compound & system & method & remark & result \\
\hline
AlMe2Cl on the (110) face of bare W & non-dissociative adsorption, θ = 0.88 nm⁻² & vdW-DF2 & the same calculation in r2SCAN+rVV10 missed its lab check; counts from the monomer, though the vapour can be largely dimers; at best metastable, as a reacted form is lower in r2SCAN+rVV10 & adsorption energy, defined as E(adsorbate/surface) − E(surface) − E(free adsorbate) -1.17 eV \\
monoclinic (P21/c) Hf0.25Zr0.75O2 with Sr on 3.12% of the cation sites and compensating vacancies on 1.56% of the O sites & stress-free, one quasi-random Zr24Hf7SrO63 cell & DFT-HSE06 & not checked against measurements & smallest of the three pseudocubic lattice parameters 5.155 Å; pseudocubic lattice parameter bpc, with apc ≤ bpc ≤ cpc 5.208 Å; pseudocubic long-axis length 5.328 Å \\
OH-terminated amorphous SiO₂ (4.1 OH nm⁻²) & band of the O-H stretch of hydrogen-bonded OH bonded to Si (one mode per cell) at the reacting site before the step O-H* + O-HfCl3* → (O)2HfCl2* + HCl (earlier: HfCl4 binds at O-H and loses Cl as HCl), simulation cell of 1.5 nm² & DFT-PBEsol & not checked against measurements; one small patch, and a learned potential made the glass; rough, from few k-points & infrared intensity per cell, sum of the two in-plane polarizations 1400 km/mol \\
pristine (0001) face of the α polymorph of Al₂O₃ & ordered monolayer of the thiol C6H5F9S (R-SH → RS* + H*, R = 1H,1H,2H,2H-perfluorohexyl, H* on a surface anion) & rev-vdW-DF2 & this kind of calculation missed its lab check & SAM packing density with the lowest energy per adsorbate (2.04 vs 2.56 vs 3.41) 2.04 molecules/nm² \\
t-ZrO₂ (space group P42/nmc) co-doped with 3.12% Gd and 3.12% Ga on cation sites plus 1.56% compensating V_O per O site & 0 GPa, Zr₃₀GdGaO₆₃ quasirandom supercell, single configuration & DFT-PBEsol & the same calculation in r2SCAN+rVV10 missed its lab check & ΔE relative to the polar Pca2_1 phase -7.0 meV per formula unit \\
a free-standing (100) film of 8 cation layers cut from tetragonal (P42/nmc) ZrO2 & indexed on a 3.6 × 3.6 × 5.2 Å cell, at -3% biaxial strain, bare & PBEsol on r2SCAN+rVV10 geometries & not checked against measurements; the film left that phase as it relaxed, and what it became depends on the search & surface excess energy per unit area, averaged over both sides and referenced to the equally strained crystal 1.240 J m⁻²; total energy referenced to the zero-strain bulk monoclinic phase (space group P21/c) 463.4 meV per cation; abs(E_vac(top face) − E_vac(bottom face)) 0.00 eV \\
gas-phase reaction Al(hfac)Cl2 → Al(hfac)Cl + Cl & hfac: hexafluoroacetylacetonate & a collision-limit estimate on ωB97M-V//PBE0-D3(BJ) with Lindemann falloff & not checked against measurements & log10(k_max / s⁻¹) at 300 °C in 100 Pa N₂, with k_max an upper bound on the rate constant -23.1 \\
second transition state in the aqueous cleavage of the Si-H bond of Si(SiH3)3-H (a cluster model of silicon) by H2F3⁻ & 3 further explicit waters, etchant at 1 mol/L, associative path; at this point: Si-H breaks and H transfer & B3LYP-D4/C-PCM & - & Si–H(leaving group) distance 1.878 Å; imaginary frequency magnitude 932 cm⁻¹ \\